Computed values

compound  space group  system  method  remark  result
Ag<sub>32</sub>MoY<sub>31</sub>  Im-3m, No. 229  -  r²SCAN  -  shear modulus 28 GPa; Young's modulus 74 GPa
CuGd<sub>3</sub>O<sub>6</sub>  Cmc2<sub>1</sub>, No. 36  -  r2SCAN+U  -  formation energy -2.96 eV per atom
Ga<sub>2</sub>Pd<sub>8</sub>Te  C2/m, No. 12  -  r²SCAN  -  density 10.69 g/cm³; energy above competing phases 16 meV/atom; cohesive energy 4.15 eV/atom; states at Fermi level 0.43 per eV per atom
Ti<sub>3</sub>ZrN<sub>4</sub>  Cmmm, No. 65  single oxygen impurity atom  r²SCAN  -  heat of solution of O on N's site -4.66 eV; heat of solution of O on N's site at saturation 0.46 eV; change of volume by one atom of O on N's site 1.0 Å³
AlCa<sub>3</sub>Na<sub>3</sub>Sb<sub>4</sub>  P6<sub>3</sub>mc, No. 186  (10-10) surface, atoms: as cut, against: water  r2SCAN+rVV10  -  semilocal ionisation energy 2.23 eV; semilocal electron affinity 1.63 eV
YCoGe  Pnma  (101) surface  r²SCAN  on (101), with the saddle 0.64 eV below the gas  barrier to splitting gaseous H2O in r2SCAN 0.00 eV
HfSbTe  Immm  (010) surface  r2SCAN+rVV10  -  work function 4.76 eV
Ga<sub>4</sub>Fe  Im-3m, No. 229  (1 1 0) surface  r²SCAN  -  adsorption energy of whole H2O in r2SCAN -0.32 eV